Computed values

compound & case & method & remark & transition level above valence band of 4H-SiC (+2/0) [eV] & transition level below conduction band of 4H-SiC (+2/0) [eV] & transition level above valence band of amorphous SiO2 (+2/0) [eV] & transition level below conduction band of amorphous SiO2 (+2/0) [eV] \\
\hline
an O vacancy near the interface of SiO2 on 4H-SiC(11-20) & 4.0 Å into the amorphous SiO2 from interface 2, at a site bonded to 2 Si & HSE & one site in one model; not converged with the cell's size; this method missed its lab check & 0.75 & 2.39 & 2.94 & 4.53 \\